r2SCAN on HSE06 geometries predicts that N$_\text{O}$-H$_\text{i}$ in HfSiO$_4$ [No. 141] (charge -1, spin 1/2, about C1 symmetry, nucleus: O with 1 Si at 1.61 Å and 2 Hf at 2.18 to 2.19 Å, 2.19 Å from the atom with the most spin) (remark: this charge is never the stable one) has a spin density integrated over the atom's Voronoi cell of 0.033 electrons. PBEsol on HSE06 geometries gives In on Si's site next to interstitial C in diamond cubic Si [Fd-3m] (charge 0, spin 1/2, about Cs symmetry, nucleus: Si with 4 Si at 2.33 to 2.36 Å, 3.41 Å from the atom with the most spin, mean of 2 alike) (remark: sensitive to the k-mesh) a spin density integrated over the atom's Voronoi cell of 0.031 electrons. HSE06 predicts that B on C's site in 4H-SiC [P63mc] (4H polytype, charge +1, spin 1, on the quasi-cubic site of C, about Cs symmetry, nucleus: Si with 3 C at 1.87 to 1.88 Å and 1 B at 2.01 Å, 2.01 Å from the atom with the most spin) (remark: the ground state is unsure) has a spin density integrated over the atom's Voronoi cell of 0.086 electrons, a net p-electron spin within the atom's projector augmented-wave sphere of 0.045 electrons and a d-projected spin magnetization within the atom's PAW sphere of 0.019 electrons. DD-PBE0 on HSE06 geometries predicts that the Au$_\text{i}$ defect in beta-Si$_3$N$_4$ (charge -2, spin 1/2, about Cs symmetry, nucleus: Si with 4 N at 1.78 to 1.89 Å and 1 Si at 2.47 Å, with the most spin, mean of 2 alike) (remark: this charge is never the stable one) has a spin density integrated over the atom's Voronoi cell of 0.225 electrons. PBEsol on HSE06 geometries predicts that the Mn$_\text{Ga}$ defect in InGaZnO$_4$ [No. 10] (Ga and Zn ordered in rows, charge +1, spin 3/2, about Cs symmetry, nucleus: Mn with 5 O at 1.78 to 2.02 Å, part of the defect and with the most spin) has a spin density integrated over the atom's Voronoi cell of 2.642 electrons. HSE06 gives the Mo$_\text{i}$ defect in monoclinic HfO$_2$ [No. 14] (charge +2, spin 1, about Ci symmetry, nucleus: Hf with 7 O at 2.05 to 2.30 Å and 1 Mo at 2.56 Å, 2.56 Å from the atom with the most spin, mean of 2 alike) (remark: the ground state is unsure) a spin density integrated over the atom's Voronoi cell of -0.014 electrons and a d-projected spin magnetization within the atom's PAW sphere of -0.017 electrons. r2SCAN on HSE06 geometries predicts that C on Si's site next to Ge on Si's site in alpha-quartz SiO2 [P3221] (charge +1, spin 1/2, about C1 symmetry, nucleus: Si with 4 O at 1.61 to 1.62 Å, 3.49 Å from the atom with the most spin) has a spin density integrated over the atom's Voronoi cell of 0.000 electrons. r2SCAN on HSE06 geometries gives F$_\text{O}$-Vac$_\text{O}$ in monoclinic ZrO$_2$ (charge 0, spin 1/2, on the O site with 4 Zr at a mean 2.21 Å and the O site with 3 Zr at a mean 2.09 Å, about C1 symmetry, nucleus: Zr with 6 O at 2.09 to 2.26 Å, 3.34 Å from the atom with the most spin) a spin density integrated over the atom's Voronoi cell of 0.129 electrons. PBEsol on HSE06 geometries predicts that a vacancy of Sn in rutile SnO2 [P42/mnm] (charge -2, spin 1, about Ci symmetry, nucleus: Sn with 6 O at 2.06 to 2.08 Å, 3.57 Å from the atom with the most spin, mean of 2 alike) (remark: this charge is never the stable one) has a spin density integrated over the atom's Voronoi cell of -0.001 electrons. PBEsol on HSE06 geometries predicts that Vac$_\text{O}$-H$_\text{i}$ in sinoite (Si$_2$N$_2$O) (charge -2, spin 1/2, about C1 symmetry, nucleus: Si with 1 O at 1.65 Å and 3 N at 1.69 to 1.76 Å, 3.4 Å from the atom with the most spin) has a spin density integrated over the atom's Voronoi cell of 0.008 electrons. r2SCAN on HSE06 geometries gives the F$_\text{i}$ defect in zinc-blende Si$_{0.5}$Ge$_{0.5}$ [No. 216] (an ordered alloy, charge 0, spin 1/2, about Cs symmetry, nucleus: Si with 4 Ge at 2.38 to 2.40 Å, 5.51 Å from the atom with the most spin) (remark: this charge is never the stable one) a spin density integrated over the atom's Voronoi cell of 0.026 electrons. DD-PBE0 on HSE06 geometries predicts that the Vac$_\text{Ge}$ defect in Ge (at the measured lattice, charge -2, spin 1, about C3v symmetry, nucleus: Ge with 4 Ge at 2.45 to 2.46 Å, 4.27 Å from the atom with the most spin, mean of 3 alike) (remark: the ground state is unsure; probably depends on the cell's size; sensitive to the k-mesh) has a spin density integrated over the atom's Voronoi cell of 0.023 electrons. PBEsol on HSE06 geometries predicts that Vac$_\text{O}$-Vac$_\text{Zr}$ in ordered Hf$_{0.5}$Zr$_{0.5}$O$_2$ [No. 7] (polar orthorhombic phase, Hf and Zr in alternate (001) planes, charge -3, spin 1/2, on the O site with 1 Hf and 2 Zr at a mean 2.11 Å, about C1 symmetry, nucleus: Hf with 7 O at 2.04 to 2.25 Å, 6.07 Å from the atom with the most spin) has a spin density integrated over the atom's Voronoi cell of 0.003 electrons.